Simulation summary

fluorinated (111)-oriented bixbyite Y2O3 surface with 3.1 μ-F per nm², Cl atom (bonded to 2 Y of the surface) of reacted SiMe3Cl (split into C3H9Si (on O) and Cl (on Y)), adsorbed at a surface density of 0.52 × 10¹⁴ per cm² by r2SCAN on r2SCAN+rVV10 geometries (remark: other products may be lower) → initial-state Bader charge of Cl (no core hole) -0.80 e, Bader atomic charge q(Cl) in the core-hole final state, hole charge counted 0.00 e, Bader electrons gained by the adsorbate upon core-hole creation (overestimates the charge transfer) 0.18
bixbyite In2O3 in Ia-3, N on O's site next to Ti on In's site, charge +2, on the In site with 6 O at 2.13 to 2.23 Å by r2SCAN meta-GGA → Bader partial charge q on one oxygen atom lying 4.4 Å from the defect center -1.27 e, Bader partial charge q on one oxygen atom lying 4.6 Å from the defect center -1.27 e
near-interface W_Ga in an a-HfO2/a-InGa3Zn2O8 stack, a-InGa3Zn2O8 side, 0.9 Å from interface 2, site with 4 O nearest neighbors by r2SCAN meta-GGA (remark: one site in one model; includes a wider rearrangement of the stack) → effective U for charge state +1 -0.19 eV
bare (110) surface of rutile TiO2, ligand transfer O* + COCl2 → O-COCl* + Cl*, which hands Cl to a top Ti atom (originally bonded to 5 O), 1.15 nm² supercell by rev-vdW-DF2//r2SCAN+rVV10 (remark: not checked against measurements; sensitive to the slab's thickness) → reactant adsorption energy before reaction (negative means binding) -0.72 eV, energy change from the separated reactants to the product -2.02 eV
WSi2 in I4/mmm, isolated 1.14 nm thick (110) slab, 5 atomic planes, ordered array of 5.6 Cl adatoms per nm² on the upper surface by PBEsol on rescaled r2SCAN geometries (remark: not checked against measurements) → surface binding energy per adsorbed Cl atom with respect to ½ Cl2 (negative if favourable, not ZPE-corrected) -2.18 eV
Si in Fd-3m, zirconium interstitial at the 90° Shockley partial, Burgers vector 1/6⟨112⟩, line along ⟨110⟩, glide plane (111), core structure: glide set, with the single-period reconstruction, one defect per 15.4 Å of line by dielectric-dependent r2SCAN hybrid on r2SCAN geometries (remark: the same calculation in r2SCAN missed its lab check; the clean core has a lower form, which was corrected for) → Eb to the dislocation (q = +1, Eb > 0 attractive) 1.23 eV
BuSH adsorbed on bare monoclinic HfO2(-111), adsorbed without dissociation, 0.76/nm² by r2SCAN+rVV10 (remark: not checked against measurements) → E_slab+ads − E_slab − E_ads,free -1.34 eV
single interstitial Ni atom in a-Si4O5N2, defect charge +1, EF at mid-gap, mean over cells (lowest-energy site in each) by r2SCAN+rVV10 on r2SCAN geometries (remark: not checked against measurements; a learned potential made the glass) → incorporation energy with respect to bulk Ni 1.81 eV, E_sol (ref. free Ni atom) -3.04 eV
hydroxylated wz-ZnO(0001) (5.6 μ-OH nm⁻²), intact adsorbed HNMe2, adsorbed at a surface density of 0.92 × 10¹⁴ per cm² by r2SCAN on r2SCAN+rVV10 geometries (remark: the slab has an unscreened polarization field; a bond of the surface opens) → adsorption-induced vacuum level shift ΔE_vac (relative to the surface without adsorbate) -0.13 eV
rutile SnO2, complex formed by an indium-on-tin substitution and an indium-on-tin substitution, charge +1, spin 3/2, about C1 symmetry, nucleus: In with 6 O at 2.07 to 2.30 Å, part of the defect, 2.29 Å from the atom with the most spin by DD-PBE0 on HSE06 geometries (remark: a lower, rearranged state exists; a state with opposed spins is lower; the ground state is unsure) → indium-115 quadrupole coupling constant eQV_zz/h 219 MHz, Voronoi spin population of the atom -0.009 electrons
α-quartz GeO2 in P3121, magnesium-on-germanium substitution, charge -1, spin 1/2, about C2 symmetry, nucleus: O with 1 Ge at 1.74 Å and 1 Mg at 1.96 Å, with the most spin, mean of 2 alike by DD-PBE0 on HSE06 geometries → isotropic hyperfine parameter a for ¹⁷O -46.1 MHz, anisotropic ¹⁷O hyperfine coupling constant b (A∥ = a + 2b) -77.6 MHz, e²qQ/h for ¹⁷O 8.34 MHz, Voronoi spin population of the atom 0.495 electrons
a-In–Ga–Zn–O with cation ratio In:Ga:Zn = 3:2:1, Ga atom (bonded to 4 O; 2.74 Å from the defect) at interstitial H (charge -1; as H on metal; nearest metals In at 1.8 Å, Zn at 2.1 Å, Ga at 2.7 Å, Zn at 3.1 Å and Ga at 3.5 Å) by HSE06 on r2SCAN geometries (remark: such values missed their lab check; a learned potential made the glass; usually not the lowest form at this charge) → nuclear quadrupole coupling constant C_Q of ⁷¹Ga 19.9 MHz
amorphous ZrF4, reaction Zr(hfac)2* + F* + Hhfac(g) → Zr(hfac)3* + HF(g) at a top Zr atom (originally bonded to 6 F), 1.39 nm² supercell by ωB97M-V//r2SCAN+rVV10 (remark: not checked against measurements; a state may be metastable; crowded by its periodic images; one site of one small amorphous model) → energy of reaction for ligand uptake 0.45 eV
AlH(CH3) adsorbed on Al/Sc-terminated Al3Sc(111) precovered with 2.5 Me-amd per nm², 2.03 nm² cell, Me-amd: N,N'-dimethylacetamidinate by rev-vdW-DF2 → shortest aluminum-aluminum bond from adsorbate to surface 2.67 Å, shortest adsorbate-to-substrate Al–Sc bond distance 2.70 Å, shortest adsorbate-to-substrate H–Sc bond distance 2.04 Å, aluminum–carbon bond length in the adsorbate 1.98 Å, carbon–hydrogen bond length in the adsorbate 1.10 Å, aluminum–hydrogen bond length in the adsorbate 1.69 Å
CuAl2 in I4/mcm, Ta randomly substituted for Al, concentration 9% on the aluminum sublattice, 6.2 per 100 sites overall, frozen ions, orientationally averaged by r2SCAN + Kubo-Greenwood on PBEsol geometries → residual resistivity ρ0 74.3 μΩ-cm, specific residual resistivity of the defects ρ0/c 12 μΩ cm per % of sites
ZrCl4 adsorbed on clean zinc-blende ZnS(110), adsorbed without dissociation, 0.82/nm² by r2SCAN+rVV10 → total Bader charge summed over the adsorbate atoms, net of nuclear charge -0.03 e, ΔE_vac on adsorption 0.45 eV
free-standing (0001) film of hexagonal La2O3, space group P-3m1, 4 cation layers thick, (2×2) cell, 1 groups of 3 O, each group replaced by 2 N, on each face per 53 Å² cell, indexed on a 3.9 × 3.9 × 6.1 Å cell by r2SCAN+rVV10 (remark: not checked against measurements) → surface stress f along the 7.86 Å cell axis (f > 0 for tension) 1.94 N/m, surface stress in the in-plane direction orthogonal to the 7.86 Å edge of the surface cell (positive values tensile) 2.08 N/m, unsigned shear surface stress along the cell's 7.86 Å side 0.13 N/m
α-cristobalite SiO2(101) with 4.9 single silanols per nm², band of the O-H stretch of weakly hydrogen-bonded OH bonded to Si (the lower in wavenumber of 2 such; one mode per cell) at the reacting site after the step O-SiMe3* + AlMe3 → O-AlMe2* + SiMe4 (earlier: SiMe3(NMe2) binds at O-H and loses NMe2 as HNMe2), 1.6 nm² cell by r2SCAN+rVV10 (remark: not checked against measurements; the product may have lower forms) → infrared intensity per cell for polarization perpendicular to the surface 96 km/mol
Ni2Al3 in P-3m1, Br migration by the interstitial mechanism, at rest Br takes a site of Ni and pushes that atom out, in the slowest direction, along [001] by RPBE + harmonic transition-state theory on rescaled r2SCAN geometries and vibrations (remark: not checked against measurements; the lowest interstitial has a host atom off its site, which may take a high barrier to reach; one saddle of the network is mostly a move of host atoms, with an assumed prefactor; most of the impurity would be trapped at vacancies, so a measured diffusivity would be lower; reaching this path from the most stable site may cost more) → log10 of the diffusion coefficient in m²/s at 100 °C -39.6, log10 of the diffusion coefficient in m²/s at 400 °C -24.6, log10 of the diffusion coefficient in m²/s at 800 °C -17.6, Arrhenius activation energy Ea of diffusion at 400 °C 2.50 eV, log₁₀ of the diffusivity prefactor in m²/s at 400 °C -5.9
gaseous GeMe2(OMe), name: methoxodimethylgermanium by binary-encounter-Bethe (BEB) theory on G0W0 levels//ωB97X-D3(BJ) (remark: not checked against measurements) → electron energy E_max at peak ionization cross section 72 eV
beta-Ga2O3, complex formed by a calcium-on-gallium substitution and a beryllium-on-gallium substitution, charge -1, spin 1/2, on the Ga site with 4 O at a mean 1.84 Å and the Ga site with 6 O at a mean 2.00 Å, about C1 symmetry, nucleus: O with 1 Be at 1.73 Å, 1 Ga at 2.06 Å and 1 Ca at 2.33 Å, with the most spin by r2SCAN on HSE06 geometries → e²qQ/h for ¹⁷O -13.1 MHz, Voronoi spin population of the atom 0.784 electrons
CO adsorbed on Rh(100) by rev-vdW-DF2 → shortest adsorbate-to-substrate C–Rh bond distance 2.02 Å, carbon–oxygen bond length in the adsorbate 1.17 Å
Si2CN4 in Aea2, yttrium-on-silicon substitution by r2SCAN with HSE06 band edges + a polaron self-interaction correction (remark: this method missed its lab check on levels) → ZPL energy for electron capture by the 0 charge state 4.34 eV, relaxation energy for electron capture in charge state 0 0.66 eV, mean phonon energy ħω for electron capture at q = 0 83 meV, HR factor S, lower limit (e⁻ capture, charge state 0) 8.0, classical barrier height Eb for radiationless electron capture at defect charge 0 5.11 eV, luminescence band width at 300 K for capture of an electron by the defect with charge 0 0.57 eV
aqueous conversion of [Ti(NO3)(H2O)5]²⁺ (pentagonal bipyramidal, doublet, ligand bound by 2 O) to [Ti(NO3)(H2O)7]²⁺ (square antiprismatic, doublet, ligand bound by 1 O), balanced by liquid water; ligand, in any protonation state: nitrate by ωB97M-V/SMD//B3LYP-D4 with no outer waters (remark: not checked against measurements) → standard Gibbs free energy change at 25 °C 40.2 kJ/mol
amorphous indium-zinc oxide (1:5 In:Zn), Zn atom (bonded to 4 O; 3.21 Å from the defect) at an O vacancy holding two H (charge 0; as two H on metals; the missing O was bonded to 2 In and 2 Zn; nearest metals Zn at 2.1 Å, Zn at 2.1 Å, In at 2.2 Å, In at 2.8 Å and Zn at 3.2 Å) by HSE06 on r2SCAN geometries (remark: such values missed their lab check; a learned potential made the glass) → ⁶⁷Zn NMR quadrupolar coupling parameter C_Q 17.2 MHz
MgO, complex formed by a sodium-on-magnesium substitution and a gallium-on-magnesium substitution, charge -1, spin 1/2, about C2v symmetry, nucleus: Ga with 6 O at 2.08 to 2.29 Å, part of the defect and with the most spin by HSE06 hybrid DFT (remark: this charge is never the stable one) → Voronoi spin population of the atom 0.392 electrons, s-projected spin magnetization within the atom's PAW sphere 0.386 electrons, Np↑ − Np↓ in the atom's PAW sphere 0.015 electrons, integrated d spin density inside the atomic PAW sphere -0.003 electrons
ZrB2 in P6/mmm, interstitial silicon atom by RPBE on r2SCAN geometries (remark: not checked against measurements; may not be converged with the cell's size; it pushes an atom of B off its site) → E_sol(Si) vs. bulk Si 7.12 eV
gaseous Al(OiPr), name: isopropoxoaluminium by binary-encounter-Bethe (BEB) theory on Hartree-Fock orbitals with an ωB97M-V threshold (remark: this method missed its lab check) → total electron-impact ionization cross section at the peak 12.4 Å²
AlN, osmium-on-aluminum substitution, charge -1, spin 1, about C3v symmetry, nucleus: Al with 4 N at 1.88 to 1.90 Å, 5.42 Å from the atom with the most spin, mean of 3 alike by r2SCAN on HSE06 geometries (remark: the isotropic part lacks core polarization) → ²⁷Al Fermi contact coupling A_iso 2.25 MHz, ²⁷Al anisotropic hyperfine constant b (A∥ = a + 2b) 0.20 MHz
freestanding (001)-oriented tetragonal Hf0.5Zr0.5O2 (P42/nmc) thin film with a thickness of 8 cation layers, 2 H2O adsorbed on each side of the slab per 26 Å² cell, Hf and Zr on alternating planes, indexed to a 3.6 × 3.6 × 5.2 Å bulk cell by PBEsol on r2SCAN+rVV10 geometries (remark: the same calculation in r2SCAN+rVV10 missed its lab check; it may have no barrier to the lower form; only metastable) → specific surface energy (mean of both faces, relative to the crystal and free H2O at 0 K) -0.12 J m⁻², ΔE_ads per H2O vs. the bare slab (exothermic if negative) -1.213 eV
SiC in P63mc, Ga_Si at an a-type edge threading dislocation, 4H stacking, [0001] line with b = 1/3⟨11-20⟩, glide on (1-100), lowest-energy reconstruction found for the core, single defect per 10.1 Å length of dislocation by HSE06 on r2SCAN geometries (remark: the same calculation in r2SCAN missed its lab check in Si; may not be converged with the cell's size; a better reconstructed core would probably bind less) → dislocation binding energy for a Fermi level 0.97 eV above the valence band maximum, positive if attractive 1.92 eV, dislocation binding energy for a Fermi level 1.89 eV above the valence band maximum, positive if attractive 1.52 eV
In2O3 (cubic, Ia-3) with a substitutional S content of 9.5×10²⁰/cm³ (2.08% of O lattice sites), periodic dopants in the neutral charge state, lattice vectors of the r2SCAN-relaxed undoped host, spin-orbit effects omitted by HSE06 on r2SCAN geometries (remark: not checked against measurements) → M_rms·V_cell for dopant scattering of electrons (q = 0.62 Å⁻¹, states 1.21 eV from Ec) 28 eV Å³